First-principles data

B7N4Sb3 (I-4m2) by PBEsol -> ΔHf 0.16 eV/atom
tetragonal GaBa2 (I4/mmm) by PBEsol -> ΔHf -0.29 eV/atom